First-principles data

With DFT-r2SCAN, we obtain for neutral antisite Se on the Te sublattice (SeTe) in SSe$_{4}$TeZr$_{3}$ in No. 156 (36-atom cell, from the pure elements) (remark: doubtful: it includes the strain energy of another functional's geometry) a defect formation energy of -0.81 eV. Calculations on neutral antisite Au on the Sn sublattice (AuSn) (4-fold site) in AuPd$_{6}$Sn$_{12}$ in No. 148 (38-atom cell, from the pure elements) with DFT-HSE06 (remark: doubtful: it includes the strain energy of another functional's geometry) yield a defect formation energy of 0.31 eV. Calculations on Bi substituting for Te (BiTe) in Ag$_{2}$SSnTe$_{2}$ in No. 8 (1 in 12) with PBEsol+D3 (remark: doubtful: it includes the strain energy of another functional's geometry) yield a ΔE$_{sub}$ of 0.83 eV. Calculations on In$_{4}$Mg$_{5}$Pd$_{4}$ in No. 2 with r2SCAN+SOC yield an electronic density of states near the Fermi level (within about 0.4 eV) of 0.257 states/eV per atom. Calculations on the (100) surface of In3Ga2P5 in C2 (4.5 Å film) with DFT-r2SCAN yield an EA of 4.38 eV. Calculations on Sc4Zn3Si in R-3m with DFT-HSE06 yield an electronic density of states near the Fermi level (within about 0.4 eV) of 0.463 states/eV per atom. Calculations on BiGa$_{2}$Hf$_{3}$Ni$_{4}$SbZr in No. 5 with DFT-PBEsol yield an E$_{f}$ of -0.63 eV atom⁻¹. Calculations on Pb4SnSe5 in C2/m with DFT-r2SCAN (remark: doubtful) yield an orientationally averaged effective hole mass (harmonic average) of 0.111 m₀.